DFT results

orthorhombic CoCu (No. 65), at 10 gigapascals
functional: DFT (LDA)
DOS within ~0.2 eV of E_F: 1.085 states/eV per atom
avg. Fermi velocity v_F: 2.996 10⁵ m/s
spin polarization ratio near the Fermi energy: -63.79 %
maximum atom-resolved spin moment: 1.427 Bohr magnetons

tetragonal Ca2CoAg (No. 123), -2% (001) biaxial strain
functional: DFT-PBEsol
remark: doubtful
DOS within ~0.2 eV of E_F: 0.736 states/eV per atom
spin polarization ratio near the Fermi energy: -30.41 %